With r2SCAN+rVV10, we obtain for orthorhombic ordered Ge<sub>0.5</sub>Si<sub>0.5</sub>F<sub>3</sub> (Fmmm, no. 69) a m*<sub>e</sub> (∥ layers) of 1.9 m_0, an electron DOS mass m<sub>de</sub> of 5.1 m_0, a N<sub>c</sub> at 300 K of 2.9e+20 cm^-3, an energy of the next conduction band above the lowest one of 1.63 eV, an effective mass of holes of 1.6 m_0 and an in-plane hole effective mass m*<sub>h</sub>,∥ of 1.1 m_0.

With r2SCAN meta-GGA, we obtain for tetragonal MoFe<sub>2</sub>Ni intermetallic (P4/mmm, no. 123) a bare intraband plasma frequency ħω_p of 4.67 eV, a minimum principal-axis bare plasma energy ħω_p,min of 4.59 eV, a position of the lowest plasmon resonance of 15.87 eV, a solar absorptance at zero transmittance of 35 %, a T<sub>lum</sub> (film thickness 10 nm) of 9 % and a spectral width of the indefinite-permittivity range of 0.00 eV.